DFT results

Cs2Rb2WSeO6 [P3] by PBE (remark: doubtful: it includes the strain energy of another functional's geometry) => mixing energy relative to Cs4WSeO6 and Rb4WSeO6 in the P3 structure 5.978 meV/atom
CsRb3WSeO6 [P3] by PBE (remark: doubtful: it includes the strain energy of another functional's geometry) => mixing energy relative to Cs4WSeO6 and Rb4WSeO6 in the P3 structure 9.635 meV/atom